Calculated properties

An O atom (bonded to 3 In; 3.35 Å from the defect) at an O vacancy (charge +2; the missing O was bonded to 1 In and 2 Zn; nearest metals Zn at 2.6 Å, Zn at 2.7 Å, In at 3.1 Å, Zn at 3.5 Å and Ga at 3.6 Å) in amorphous phase of InGaZnO4 (270 K/ps quench) was studied in HSE06 on r2SCAN geometries (remark: such values missed their lab check; a learned potential made the glass; includes a lasting rearrangement of the glass), where its ¹⁷O quadrupolar coupling constant C_Q equals 5.93 MHz.